Computed values

Within r2SCAN+rVV10, a gain peak (mostly the N-C stretch of CH2 bonded to C and N) in the infrared difference spectrum (after less before, reacting groups only, field normal to the surface, 20 cm-1 line width) of the step Hf(NEtMe)4 → Hf(NEtMe)3* + NEtMe* on bare buckled-dimer Si(100)-p(2×2) surface (cell area 1.2 nm²) (remark: not checked against measurements; this method's intensities are noisy on Si and Ge, and weak ones by twofold or more; the product may have lower forms) is found to have an IR intensity gained per cell (single-line equivalent at equal height) of 24 km/mol.